First-principles data

r²SCAN predicts that W2S3 (P21/m) (under biaxial strain of +0.5% in the (001) plane) has a cell length a of 6.158 angstrom, a lattice parameter b of 3.230 angstrom, a unit-cell parameter c of 8.658 angstrom, a density of 9.177 g cm⁻³, a mean distance to the closest neighbouring atom of 2.399 angstrom and a distance from tungsten to the closest atom in its first coordination shell of 2.340 angstrom.
r²SCAN gives Cr4Ge2CN (P-3m1) (no spin) a cell length a of 2.933 angstrom, a unit-cell parameter c of 11.84 angstrom, a density of 7.139 g cm⁻³ and a mean distance to the closest neighbouring atom of 2.119 angstrom.